First-principles data

| Compound | Space group | Case | Method | Result |
|---|---|---|---|---|
| scandium(III) fluoride | Pm-3m, cubic | hydrogen substitutional on fluorine, 1 of 24 replaced | M06-SX | theoretical largest energy gap near the Fermi level 6.797 eV; theoretical energy gap between occupied and unoccupied states 6.797 eV |
| TaMo | P4/nmm, tetragonal | - | r2SCAN | volume 17 A^3/atom |